According to GGA-PBE, BaLi$_2$Se$_2$ (space group I4/mmm, tetragonal) has a shear modulus (Hill average) of 21.48 GPa, a Young's modulus (Hill average) of 54.09 GPa, an elastic constant C11 of 84.29 GPa, an elastic constant C12 of 8.13 GPa and an elastic constant C13 of 21.28 GPa.